Crystal, Symmetry, System, Theory, Remark, Result
Cs3CdBr5, I4/mcm, "neutral cesium-site vacancy (11-fold site), 36-atom simulation cell", r2SCAN+D4, -, net spin moment of the cell 1 μB; largest spin moment on one atom 0.293 μB
InSb2Se, P-1, -, r²SCAN, -, mean electron effective mass 0.47 electron masses
IrAg2Zn5, C2/m, -, GGA-PBEsol, -, density of states within about 0.4 eV of the Fermi level 0.290 states/eV per atom
AgCu2, P3112, -, r²SCAN, -, lattice constant a 4.624 Å; lattice constant c 6.536 Å; density 9.671 g/cm³; mean distance to the nearest neighbour 2.614 Å; shortest distance between two atoms 2.609 Å
Cd3Hg2Se2S3, Imm2, -, HSE, -, mean distance from S to its 4 nearest neighbours 2.567 Å
Y3Sc4N7, I4mm, "O substituting for N (site 7 of 7), 14.3% O", rVV10, -, calculated gap between filled and empty levels 0.000 eV
thortveitite (Sc2Si2O7), -, "gadolinium on the scandium site, on 1 of 8 sublattice sites", GGA-PBEsol, -, net spin moment of the cell 7 μB; largest spin moment on one atom 6.846 μB
(3 1 1)-oriented Pd3In surface, Pm-3m, 3.6-Å-thick slab, r2SCAN+SOC, -, density of states within about 0.2 eV of the Fermi level 0.784 states/eV per atom
Ca4PtAu, P4/mmm, -, r²SCAN, -, formation energy -0.70 eV per atom
Rh4Cu5, I4/mmm, -, r²SCAN, -, reflectance at 589 nm 69.39 %; refractive index at 589 nm 2.929; extinction coefficient at 589 nm 4.778; refractive index at 193 nm 1.000; extinction coefficient at 193 nm 1.874
Ag2HgGeS3Se, Cm, -, PET-OMat-S (machine-learned potential), -, lowest optical phonon at the zone centre (negative if imaginary) 25.96 cm⁻¹
(11-20)-oriented InAl3As2Sb2 surface, P3m1, 10.6-Å-thick slab, r²SCAN, -, ionization potential 5.01 eV
TlGeI3, Pnma, "(010) surface, 8.6 Å film", r²SCAN, -, electron affinity 3.25 eV
(10-10)-oriented La2Cu6P3 surface, P-62m, 18.5-Å-thick slab, DFT-LDA, -, density of states within about 0.2 eV of the Fermi level 0.380 states/eV per atom
(0 1 0)-oriented SrMgSn surface, Pnma, 4.9-Å-thick slab, r²SCAN, -, work function 2.85 eV
HfNb2TiO8, Pm, "fluorine on the oxygen site (site 4 of 8), on 1 of 16 sublattice sites", GGA-PBEsol, doubtful, substitution energy 0.83 eV